According to PBE0-D3(BJ)//ωB97X-D3(BJ), the gas-phase ion-pair formation e⁻ + HNEt2 → CH3CHNHCH2CH3⁺ + H⁻ + e⁻ (parent molecule: diethylamine) (remark: not checked against measurements) has a thermodynamic energy threshold E_thr at 0 K of 8.37 eV.
According to ωB97M-V//ωB97X-D3(BJ), the gas-phase dissociative ionization e⁻ + nOctSH → CH3CH2CH2CH2CH2CH2CH2CH2S + H⁺ + 2 e⁻ (parent molecule: 1-octanethiol) (remark: not checked against measurements) has a thermodynamic energy threshold E_thr at 0 K of 17.12 eV.
At the r2SCAN-D4//ωB97X-D3(BJ) level, the gas-phase electron-impact dissociative ionization WF4(OH) + e⁻ → F⁺ + WF3(OH) + 2e⁻ (remark: not checked against measurements) shows a thermodynamic energy threshold E_thr at 0 K of 22.60 eV.
According to r2SCAN-D4//ωB97X-D3(BJ), the gas-phase ion-pair formation e⁻ + Sr(allyl)2 → Sr(allyl)⁺ + allyl⁻ + e⁻ (remark: not checked against measurements) has a thermodynamic energy threshold E_thr at 0 K of 6.85 eV.
According to PBE0-D3(BJ)//ωB97X-D3(BJ), F⁻ formation from gaseous SiF3(NiPr2) by electron-induced ion-pair dissociation, leaving SiF2(NiPr2)⁺ (remark: not checked against measurements) has a thermodynamic energy threshold E_thr at 0 K of 10.23 eV.
According to CCSD(T)//ωB97X-D3(BJ), the gas-phase dissociative electron attachment e⁻ + MgI(NH2) → MgI + NH2⁻ (remark: not checked against measurements) has a thermodynamic energy threshold E_thr at 0 K of 2.84 eV.
According to CCSD(T)//ωB97X-D3(BJ), the gas-phase dissociative ionization e⁻ + GaH2(OSiMe3) → GaH(OSiMe3)⁺ (rearranged) + H + 2 e⁻ (remark: not checked against measurements) has a thermodynamic energy threshold E_thr at 0 K of 10.21 eV.
At the ωB97M-V//ωB97X-D3(BJ) level, the gas-phase dissociative electron attachment e⁻ + n-C3F7 → C3F6⁻ + F (parent molecule: heptafluoropropyl radical) (remark: not checked against measurements) shows a thermodynamic energy threshold E_thr at 0 K of 2.22 eV.